DFT (LDA) gives BiGeSbSe$_4$ (space group #160) a calculated smallest direct gap of 0.379 eV.
DFT-PBEsol gives W$_3$Mn (space group #225) an energy of formation of 0.12 eV per atom.